Simulation summary

At the ωB97M-V//ωB97X-D3(BJ) level, the gas-phase dissociative ionization e⁻ + SiPh(OMe) → Si(OMe)⁺ + Ph + 2 e⁻ (remark: not checked against measurements) shows a 0 K thermochemical threshold energy of 9.78 eV.
According to B2GP-PLYP-D3(BJ)//ωB97X-D3(BJ), Al(OAc)(g) + e⁻ → Al(g) + OAc⁻(g) (remark: not checked against measurements) has a 0 K thermochemical threshold energy of 2.15 eV.
According to ωB97M-V//ωB97X-D3(BJ), the EI fragmentation of gaseous Mn(OH) to Mn⁺ (Mn(OH) + e⁻ → Mn⁺ + OH + 2e⁻) (remark: not checked against measurements) has a 0 K thermochemical threshold energy of 10.66 eV.
According to B2GP-PLYP-D3(BJ)//ωB97X-D3(BJ), H⁺ fragment ion production via e⁻ + BHF → BF + H⁺ + 2e⁻ in the gas phase (remark: not checked against measurements) has a 0 K thermochemical threshold energy of 15.69 eV.
According to B2GP-PLYP-D3(BJ)//ωB97X-D3(BJ), the gas-phase dissociative electron attachment e⁻ + Sn(CH2tBu)Cl3 → SnCl3⁻ + CH2tBu (remark: not checked against measurements) has a 0 K thermochemical threshold energy of -1.23 eV.
According to PBE0-D3(BJ)//ωB97X-D3(BJ), the gas-phase dissociative ionization e⁻ + AlH2(iBu) → AlH2 + iBu⁺ (rearranged) + 2 e⁻ (remark: not checked against measurements) has a 0 K thermochemical threshold energy of 9.59 eV.
At the B2GP-PLYP-D3(BJ)//ωB97X-D3(BJ) level, the reaction CBr2I2(g) + e⁻ → CBr2I⁺(g) + I⁻(g) + e⁻ (remark: not checked against measurements) shows a 0 K thermochemical threshold energy of 6.36 eV.
At the ωB97M-V//ωB97X-D3(BJ) level, the dipolar dissociation (DD) channel e⁻ + Bi(OH)3 → [OH]⁻ + [Bi(OH)2]⁺ + e⁻ (gas phase) (remark: not checked against measurements) shows a 0 K thermochemical threshold energy of 9.18 eV.